First-principles data

formula	space group	system	functional	remark	result
wurtzite zinc monoxide	#186	S incorporated on the O sublattice (SO), charge +1, spin 1/2, about C1 symmetry, nucleus: Zn with 3 O at 1.95 to 1.96 Å and 1 S at 2.27 Å, 2.27 Å from the atom with the most spin	DD-PBE0 on HSE06 geometries	this charge is never the stable one; not fully relaxed; probably depends on the cell's size; sensitive to the k-mesh	quadrupole coupling eQVzz/h of ⁶⁷Zn 15.1 MHz; net spin on the atom (in its Voronoi cell) 0.005 electrons
indium gallium zinc oxide	#10	Ga vacancy complexed with W incorporated on the In sublattice (VGa–WIn), Ga and Zn ordered in rows, charge -1, spin 1/2, on the In site with 6 O at a mean 2.19 Å, about C1 symmetry, nucleus: Zn with 4 O at 1.96 to 2.01 Å, 3.62 Å from the atom with the most spin	HSE06	sensitive to the k-mesh	quadrupole coupling eQVzz/h of ⁶⁷Zn 6.98 MHz; field-gradient asymmetry η 0.65; net spin on the atom (in its Voronoi cell) 0.002 electrons; net s spin on the atom (in its PAW sphere) 0.001 electrons; net p spin on the atom (in its PAW sphere) 0.001 electrons
wurtzite GaN	P63mc	In on Ga's site next to Zn on Ga's site, charge 0, spin 1/2, about Cs symmetry, nucleus: Zn with 4 N at 1.98 to 2.13 Å, part of the defect, 2.13 Å from the atom with the most spin	PBEsol on HSE06 geometries	-	quadrupole coupling eQVzz/h of ⁶⁷Zn 27.2 MHz; net spin on the atom (in its Voronoi cell) 0.039 electrons
α-aluminum(III) oxide	#167	Zn incorporated on the Al sublattice complexed with Si incorporated on the Al sublattice (ZnAl–SiAl), charge +1, spin 1/2, about C1 symmetry, nucleus: Zn with 6 O at 1.92 to 2.24 Å, part of the defect, 2.07 Å from the atom with the most spin	HSE06	-	quadrupole coupling eQVzz/h of ⁶⁷Zn -30.9 MHz; field-gradient asymmetry η 0.28; net spin on the atom (in its Voronoi cell) 0.136 electrons; net s spin on the atom (in its PAW sphere) -0.018 electrons; net p spin on the atom (in its PAW sphere) -0.018 electrons; net d spin on the atom (in its PAW sphere) 0.173 electrons